Calculated properties

CsCl-type LiMg
functional: PBEsol
N(E) within ~0.4 eV of E_F: 0.408 states/eV per atom

TaZrN2 (space group C2/m)
functional: PBEsol
N(E) within ~0.4 eV of E_F: 0.329 states/eV per atom

Cu (space group Fm-3m)
functional: AM05
N(E) within ~0.4 eV of E_F: 0.309 states/eV per atom
direction-averaged Drude plasma frequency: 8.845 eV
⟨ρλ⟩ (orientational average): 6.782 10⁻¹⁶ Ω m²
lab value: plasma energy = 9.3 eV (bulk, Drude parameter)

CoIrSi2 (space group Pmc21)
functional: PBE
N(E) within ~0.4 eV of E_F: 0.423 states/eV per atom

AlPtCoTi (space group Pmmm)
functional: r²SCAN
remark: doubtful: the average over energy may be far from the value at the Fermi level itself, and can even change the other way
N(E) within ~0.4 eV of E_F: 0.878 states/eV per atom

TiTaZr2Si4 (space group Pm), (1+1) SL
functional: AM05
N(E) within ~0.4 eV of E_F: 0.409 states/eV per atom

ordered Zr0.5Ti0.5CrN2 (space group P4/mmm), (1+1) SL
functional: LDA
N(E) within ~0.4 eV of E_F: 0.427 states/eV per atom
spin polarisation of the electronic states near the Fermi level: 21.00 %
largest single-site spin moment (m_max): 2.756 μB

Pt2CoFeB4 (space group Pm)
functional: LDA
N(E) within ~0.4 eV of E_F: 0.311 states/eV per atom

Pd2SiGe (space group Pmc21), 1 + 1 superlattice
functional: LAK
N(E) within ~0.4 eV of E_F: 0.258 states/eV per atom

BiAg2Ba2As (space group P-6m2), (1+1) SL
functional: PBE
N(E) within ~0.4 eV of E_F: 0.108 states/eV per atom
isotropic shear modulus μ (Hill approximation): 22.67 GPa
modulus of elasticity (Hill average): 56.68 GPa
max. Γ phonon freq. (computed cell): 143.7 cm⁻¹
Voigt-Reuss-Hill Poisson ratio ν_VRH: 0.250
speed of sound (longitudinal, polycrystalline): 3.192 km/s

PdPtSi2 (space group P21/m)
functional: PBE
N(E) within ~0.4 eV of E_F: 0.261 states/eV per atom

AuAg (space group P3m1), (4+4) SL
functional: PBE
remark: doubtful
N(E) within ~0.4 eV of E_F: 0.280 states/eV per atom